Simulation summary

r²SCAN+rVV10 run on a single Nb adatom on bare TiN(100) (remark: the program warned about an electronic state) finished: shortest adatom–N bond length at the global-minimum site = 1.93 Å, adatom height at the lowest-energy site, relative to the outermost atom of the clean surface = 1.84 Å, Bader charge in the most favourable adsorption site = 0.11 e, adatom local spin magnetic moment, magnitude, by Hirshfeld analysis at the energetically most favourable site = 0.00 Bohr magnetons
r²SCAN+rVV10 run on Ru adatom on bare ZrN(100) (remark: the program warned about an electronic state) finished: shortest adatom–N bond length at the global-minimum site = 1.93 Å, adatom height at the lowest-energy site, relative to the outermost atom of the clean surface = 1.66 Å, Bader charge in the most favourable adsorption site = -0.78 e, adatom local spin magnetic moment, magnitude, by Hirshfeld analysis at the energetically most favourable site = 0.00 Bohr magnetons
r²SCAN+rVV10 run on single Ir atom adsorbed on the pristine β-Si3N4(0001) surface (remark: the surface is metastable, as it has a lower form) finished: dTS(ad–N), shortest, lowest-barrier hop = 1.86 Å, saddle-point height over the outermost atom of the clean surface, lowest-energy hopping path = 1.37 Å, Bader charge at the transition state of the lowest-barrier hop = -0.12 e, Hirshfeld spin moment (absolute value) of the diffusing adatom at the top of the lowest hopping barrier = 0.82 Bohr magnetons
r²SCAN+rVV10 run on N adatom on bare AlN(10-10) finished: shortest adatom–N bond length at the global-minimum site = 1.47 Å, adatom height at the lowest-energy site, relative to the outermost atom of the clean surface = 1.29 Å, Bader charge in the most favourable adsorption site = -0.77 e, adatom local spin magnetic moment, magnitude, by Hirshfeld analysis at the energetically most favourable site = 0.74 Bohr magnetons
r²SCAN+rVV10 run on W adatom on bare GaN(10-10) (remark: a lower site may have been missed; functionals disagree on its spin) finished: dTS(ad–N), shortest, lowest-barrier hop = 1.89 Å, saddle-point height over the outermost atom of the clean surface, lowest-energy hopping path = 1.47 Å, Bader charge at the transition state of the lowest-barrier hop = 0.76 e, Hirshfeld spin moment (absolute value) of the diffusing adatom at the top of the lowest hopping barrier = 3.06 Bohr magnetons